Task: estimate the r2SCAN+SOC result for Cr3SnN (chromium tin nitride) (space group Pm-3m).
Answer: calculated VBM–CBM gap 0.0 eV

Q: What does SevenNet-l3i5 (machine-learned potential) give for Cd3Cu2O5 (cadmium copper oxide) (space group Immm)?
A: The frequency of the lowest Γ-point optical mode (negative values denote imaginary frequencies) is -109.2 cm-1.

Task: estimate the r²SCAN result for Ga3N2As (space group R3).
Answer: V/N 15 A^3/atom

Task: estimate the HSE06 result for Hf4B2GeZn (space group P-6m2) (lattice parameters set to Hf4C2GeZn values).
Answer: calculated VBM–CBM gap 0.0 eV

Q: What does rMS-RPBEl give for the V-Pt-Zn compound V2Pt3Zn (space group P4/mmm) ((110) in-plane biaxial strain of +1.6%, no out-of-plane cell relaxation)?
A: The calculated VBM–CBM gap is 0.0 eV.

Task: estimate the GAM result for Hf2Ti2NbN5 (space group R-3m) (-1.2% biaxial strain in the (0001) plane).
Answer: density of states within about 0.2 eV of the Fermi energy 0.368 states/eV per atom

Task: estimate the PET-MAD-S 1.6 (machine-learned potential) result for MgZnSe2 (space group Aem2).
Answer: isotropic shear modulus μ (Hill approximation) 22.76 GPa, VRH Young's modulus 59.84 GPa, largest normal-mode wavenumber at the simulation cell's Brillouin-zone center 310.2 cm-1, ΔE vs. I-42d order -0.160 meV per atom, isotropic Poisson ratio (VRH) 0.314 and vL (polycrystal) 4.475 km s⁻¹

Task: estimate the PET-OMat-S (machine-learned potential) result for La2Co2CSi2 (space group C2/m).
Answer: isotropic shear modulus μ (Hill approximation) 48.83 GPa, VRH Young's modulus 125.0 GPa, isotropic Poisson ratio (VRH) 0.279, vL (polycrystal) 5.072 km s⁻¹, speed of sound (shear waves, polycrystal) 2.806 km s⁻¹ and Debye temperature ΘD from the average sound velocity 356.9 K

Q: What does GW (G0W0 from r2SCAN) give for Sr2ScNbO6 (strontium scandium niobium oxide) (space group I4/m)?
A: The calculated VBM–CBM gap is 4.8 eV.

Task: estimate the rev-vdW-DF2 result for Bi3InS6 (bismuth indium sulfide) (space group R-3m) (ordered R-3m structure with 0% unlike-atom pairs).
Answer: V/N 25 A^3/atom

Q: What does MACE-MPA-0 (machine-learned potential) give for the Ba-Zn compound BaZn2 (space group Imma)?
A: The V/N is 27 A^3/atom.

Q: What does M06-HF give for Sn4S3Te (space group Amm2) (lattice parameters set to Pb4S3Te values) (remark: doubtful)?
A: The calculated Eg (direct) is 3.978 eV.

Task: estimate the PET-MAD-S 1.6 (machine-learned potential) result for Pt4Cu3 (space group R3).
Answer: frequency of the lowest Γ-point optical mode (negative values denote imaginary frequencies) 83.98 cm-1

Q: What does PBEsol give for PbVNO2 (space group P4/mmm)?
A: The frequency of the lowest Γ-point optical mode (negative values denote imaginary frequencies) is -484.4 cm-1.

Task: estimate the r²SCAN result for HgZn4S2Te3 (space group Cm).
Answer: formation energy -0.6 eV per atom

Q: What does optPBE-vdW give for the Co-Ir-Pt-Al compound CoIrPt4Al8 (space group C2/m) ((010) in-plane biaxial strain of -2.4%, no out-of-plane cell relaxation)?
A: The density of states within about 0.4 eV of the Fermi energy is 0.185 states/eV per atom.